First-principles data

SnCu$_{2}$La$_{2}$ (P4/mbm, tetragonal) | r2SCAN | cell volume per atom: 23.8 Å3/atom
RuCa$_{6}$O$_{8}$ (Fm$\bar{3}$m, cubic) | r2SCAN | cell volume per atom: 14.0 Å3/atom